First-principles data

YScZr6Cu4 (I4mm) / r2SCAN / density ρ 6.510 g/cm3 / average nearest-neighbor distance 2.858 angstrom / a 4.569 angstrom / unit cell dimension c 22.86 angstrom / mean Sc–neighbor distance (13 nearest neighbors) 3.188 angstrom / mean Y–neighbor distance (13 nearest neighbors) 3.189 angstrom
B20 CoSi, cadmium-for-silicon substitution (Cd_Si), 1 of 16 replaced / r2SCAN+rVV10 (remark: doubtful: the moment doesn't fit the electron count, so bands are partly filled on this k-mesh) / net magnetic moment of the simulation cell (spin only) 2.96 Bohr magnetons / highest spin magnetic moment among all atomic sites 0.632 Bohr magnetons
ordered BaHf0.5Zr0.5Sn2O7 (C2) / HSE06 / calculated VBM–CBM gap 4.1 eV
CaYIr2Ga(010) surface (Imm2), 8.6 Å thick layer / LDA (remark: doubtful) / density of states within about 0.2 eV of the Fermi energy 0.500 states/eV per atom
Ca4Mg(110) surface (P-421c), 14.9 Å thick layer / PBEsol / density of states within about 0.2 eV of the Fermi energy 1.277 states/eV per atom
ordered Zr0.75Ti0.25O2 (Pm) / PBEsol / average volume per atom 13 Å³ per atom
Au5Ag4Ge(101) surface (P4/mmm), 5.7 Å thick layer / PBEsol+D3(BJ) (remark: doubtful: it includes the strain energy of another functional's geometry) / surface formation energy 1.8 J/m^2
Pd6AgZn2(010) surface (Fmmm), 10.9 Å thick layer / r2SCAN / work function φ 4.9 eV
Cd4Zn2S3Te3 (P3m1), neutral cadmium interstitial (Cd_i), 36-atom supercell, elemental reference states / HSE06 (remark: doubtful: it includes the strain energy of another functional's geometry) / formation energy 2.3 eV
CoNiCu(100) surface (P4/nmm), 4.9 Å thick layer / r2SCAN / work function φ 4.4 eV
Ti6V2FePt3N3 (C2/m) / MACE-MPA-0 (machine-learned potential) / average volume per atom 13 Å³ per atom
Tl2HSBr, (100) film, about 12 Å thick (on the ordered crystal's own axes), with In for the outermost Tl / HSE06 / electron affinity 2.8 eV